{"compound": "non-crystalline InGaZnO4 formed by cooling at 270 kelvin per picosecond", "system": "O atom (bonded to 1 Ga and 3 Zn at 1.82 to 2.35 Å), defect-free, melt-quenched sample 5", "method": "LAK on r²SCAN geometries", "remark": "such values missed their lab check; a learned potential made the glass", "quadrupole coupling C_Q of ¹⁷O [MHz]": 3.13}